First-principles data

crystal & space group & case & theory & remark & result \\
\hline
Zr2Ta2SiGe & Imma & - & PBEsol & - & mean atomic volume 18 Å3/atom \\
MnNb & #221 & - & r²SCAN & - & D(E) averaged from about 0.2 eV below to about 0.2 eV above E$_{F}$ 0.299 states/eV per atom; mean carrier speed at the Fermi energy 7.049 10⁵ m/s; G$_{H}$ 107.7 GPa; polycrystalline Young's modulus (Hill) 280.1 GPa; elastic modulus C$_{11}$ 459.5 GPa; elastic modulus C$_{12}$ 120.4 GPa \\
Mg4ZnS5 & I-4m2 & - & PBE0 & - & calculated E$_{g}$ 4.8 eV \\
Cd$_{3}$Mg$_{2}$S$_{4}$Se & #160 & - & PBEsol & without LO-TO splitting & highest Γ-point phonon frequency 366 1/cm \\
Ta$_{2}$CuAl & #139 & - & PET-OMAD-S (machine-learned potential) & without LO-TO splitting & highest Γ-point phonon frequency 441 1/cm \\
NaAlS$_{2}$ & #15 & - & PBEsol & - & static dielectric constant κ 8 \\
FrKF$_{2}$ & #166 & -2.4% biaxial strain in the (0001) plane & M11-L & - & calculated E$_{g}$ 5.8 eV \\
CaGeF$_{6}$ & #148 & - & HSEsol+SOC & doubtful & hole effective mass (harmonic mean over directions) 7.417 m₀ \\
HfSn$_{4}$Se$_{9}$Te & #156 & - & r²SCAN+rVV10 & - & mean atomic volume 27 Å3/atom \\
Hg$_{2}$Zn$_{3}$SSe$_{4}$ & #160 & - & r²SCAN & - & calculated lowest direct band-gap energy E$_{dir}$ 0.418 eV \\
Sr$_{2}$AgCuS$_{4}$ & #12 & - & r²SCAN & - & K$_{0}$ 51 GPa \\
MgSiPBi & #24 & - & r²SCAN & without LO-TO splitting & highest Γ-point phonon frequency 418 1/cm \\
In$_{2}$N & #141 & - & r²SCAN & - & lowest zone-centre optic mode frequency (negative when imaginary) -137.4 1/cm \\
LiScAlBiO$_{6}$ & #146 & -1.5% uniaxial strain along [1-100] & r²SCAN & without LO-TO splitting & highest Γ-point phonon frequency 691 1/cm \\
AgMg2AlS4 & I-42m & - & HSE06 & - & mean atomic volume 22 Å3/atom \\
CaRuPdIn & #216 & - & HISS+SOC & - & mean atomic volume 18 Å3/atom \\